Computed values

At the PBE+U level, ErEu₂Rh₂Ge₂ (Pbcm) shows a formation enthalpy of -0.73 eV/atom.

At the PBEsol level, a 2D form of TiVZrS₆ shows a work function Φ of 5.74 eV.

According to PBE+D3(BJ), ZrMo₃S₈ (Pmm2) has a volume of 18.1 A^3/atom.

According to LDA, Sn₃Ge₃N₈ (Pm) ((001) in-plane biaxial strain of -3%) has an average electron effective mass of 0.20 m_0.